formula	space group	theory	mixing enthalpy with respect to F4̄3m InSb and F4̄3m AlSb [meV per atom]
AlInSb2	P-4m2	PET-MAD-S 1.6+D3(BJ) (machine-learned potential)	12.69